Simulation summary

formula  space group  system  theory  result
SiO₂  P3₁21, trigonal  α-quartz structure, in compression along [2-1-10], other stresses relaxed  RPBE  compressive load per unit instantaneous area at 12% axial shortening 10.3 GPa; compressive load per unit instantaneous area at 14% axial shortening 12.0 GPa; compressive load per unit instantaneous area at 16% axial shortening 13.5 GPa; compressive load per unit instantaneous area at 18% axial shortening 14.6 GPa; compressive load per unit instantaneous area at 20% axial shortening 14.8 GPa; compressive load per unit instantaneous area at 21% axial shortening 14.6 GPa
Al  Fm-3m, cubic  in compression along [111], other stresses relaxed  PBEsol  compressive load per unit instantaneous area at 0.8% axial shortening 0.80 GPa; compressive load per unit instantaneous area at 2% axial shortening 2.04 GPa; compressive load per unit instantaneous area at 4% axial shortening 4.25 GPa; compressive load per unit instantaneous area at 6% axial shortening 6.69 GPa; compressive load per unit instantaneous area at 8% axial shortening 9.41 GPa; compressive load per unit instantaneous area at 10% axial shortening 11.8 GPa
AlN  P6₃mc, hexagonal  wurtzite structure, in compression along [0001], other stresses relaxed  PBEsol  compressive load per unit instantaneous area at 10% axial shortening 14.1 GPa
TaN  P-6m2, hexagonal  WC-type structure, in compression along [2-1-10], other stresses relaxed  r2SCAN  compressive load per unit instantaneous area at 0.8% axial shortening 4.88 GPa; compressive load per unit instantaneous area at 2% axial shortening 12.9 GPa; compressive load per unit instantaneous area at 4% axial shortening 28.2 GPa; compressive load per unit instantaneous area at 6% axial shortening 45.7 GPa; compressive load per unit instantaneous area at 8% axial shortening 65.1 GPa; compressive load per unit instantaneous area at 10% axial shortening 87.3 GPa